Calculated properties

compound; symmetry; method; real relative permittivity (n² − k²) at 633 nm; imaginary part of the dielectric function at 633 nm
La2Ni5Zn5; Pmmm, #47; r²SCAN; -4.3; 13
Sc2NiPt3Ga2; P3m1, #156; r²SCAN; -2.1; 16